Calculations on monoclinic BeGeO4Pb (space group Cm) with r2SCAN shifted to the HSE06 gap yield an index of refraction at 589 nm along a principal axis tilted 5° from a of 1.94, a refractive index at 589 nm approximately along c* of 1.96 and a refractive index nb at 589 nm of 1.97.
Calculations on rhombohedral Bi3GeLi3Mg5 (space group R3m) with r2SCAN shifted to the HSE06 gap + SOC yield a refractive index for 589 nm light polarised normal to the c axis of 4.19 and a RI at 589 nm (along c) of 4.09.
With r2SCAN+rVV10 shifted to the HSE06 gap, we obtain for monoclinic ClI2Rh (space group C2/m) a principal refractive index at 589 nm (axis inclined 42° to c) of 2.71, a refractive index nb at 589 nm of 3.04 and an index of refraction at 589 nm along a principal axis tilted 24° from a of 3.36.
With r2SCAN+rVV10 shifted to the HSE06 gap, we obtain for monoclinic C2H7BF4N4O (space group P2_1/c) a refractive index nb at 589 nm of 1.45, an index of refraction at 589 nm along a principal axis tilted 43° from a of 1.58 and a principal refractive index at 589 nm (axis inclined 27° to c) of 1.62.
Calculations on KTl2Zn2F7 (space group I4/mmm) with r2SCAN shifted to the HSE06 gap yield a refractive index for 589 nm light polarised normal to the c axis of 1.77 and a RI at 589 nm (along c) of 1.76.
Calculations on orthorhombic ordered Ba0.75Ca0.25S (space group Cmmm) with r2SCAN+rVV10 shifted to the HSE06 gap yield a na(589 nm) of 2.22, a refractive index nb at 589 nm of 2.22 and a RI at 589 nm (along c) of 2.21.
Calculations on orthorhombic Ba2CdPuS5 (space group Cmc2_1) with r2SCAN+rVV10 shifted to the HSE06 gap yield a na(589 nm) of 2.80, a refractive index nb at 589 nm of 2.61 and a RI at 589 nm (along c) of 2.47.
Calculations on trigonal Br6SmSnTl (space group P312) with r2SCAN+rVV10 shifted to the HSE06 gap yield a refractive index for 589 nm light polarised normal to the c axis of 2.17 and a RI at 589 nm (along c) of 2.10.
Calculations on orthorhombic I4RbTl3 (space group Cmmm) with r2SCAN+rVV10 shifted to the HSE06 gap yield a na(589 nm) of 2.32, a refractive index nb at 589 nm of 2.33 and a RI at 589 nm (along c) of 2.33.
Calculations on tetragonal H4KRbSr (space group I4mm) with r2SCAN+rVV10 shifted to the HSE06 gap yield a refractive index for 589 nm light polarised normal to the c axis of 1.68 and a RI at 589 nm (along c) of 1.67.
With r2SCAN+U shifted to the HSE06 gap, we obtain for CoMnGaO4 (space group P4122) a refractive index for 589 nm light polarised normal to the c axis of 2.28 and a RI at 589 nm (along c) of 2.03.
With r2SCAN shifted to the HSE06 gap, we obtain for orthorhombic CaCl3H4N (space group Pmc2_1) a na(589 nm) of 1.65, a refractive index nb at 589 nm of 1.65 and a RI at 589 nm (along c) of 1.64.